Computed values

Mg2ZnHgSTe3 (Pmm2), +1% biaxial strain in the (001) plane / LDA / electron effective mass m*: 0.10 m_e
Mn2PtRu (F-43m) / PBEsol (remark: not the ground state; doubtful) / heat of formation: 0.29 eV/atom
PbScAsI2 (P-6m2) / optB88-vdW / min. optical phonon freq. at Γ (imag. as negative): -93.36 1/cm
TiKSSe (Pmm2) / HSE06 / magnetization M: 0.25 Bohr magnetons per atom
NiFe2Co (Cmmm) / EAM (force field) / arithmetic mean of the Voigt and Reuss shear moduli: 46.40 GPa / VRH Young's modulus: 125.5 GPa / νH: 0.352 / longitudinal sound speed in the polycrystalline material: 4.924 km s⁻¹ / speed of sound (shear waves, polycrystal): 2.354 km s⁻¹ / elastic-constant Debye temperature TD: 350.5 K
orthorhombic SiSe2, (100) biaxial strain, ε∥ = +1%, ε⊥ = 0 / HSE06@PBE / calculated energy band gap: 2.65 eV [experiment: unstrained SiSe2 (phase not stated): band gap = 2.4 eV]
SnGeSb4Se8 (Cm), +1.5% uniaxial strain along [100] / PBE / maximum distance from Sb to its first-shell neighbors: 3.459 Å / mean transverse normal strain: -0.480 %
V2Ti3C2N3 (R3m) / LDA / volume: 8.9 Å3/atom
Ti4HfN5 (R-3m), -1.5% [11-20] uniaxial strain / SevenNet-l3i5 (machine-learned potential) / volume: 10.0 Å3/atom
CoNi4Cu5 (P-6m2), at 5 GPa / PBEsol / volume: 10.6 Å3/atom
Al4TaTi (Amm2), -3% strain along the [010] axis, no transverse cell relaxation / PBEsol / DOS near EF (about ±0.2 eV): 0.415 states/eV per atom / E_strain: 10.26 meV atom⁻¹ / uniaxial stress σ (positive in tension): -7.155 GPa
VSe2 (P-3m1) / LDA (remark: not the ground state) / magnetization M: 0.00 Bohr magnetons per atom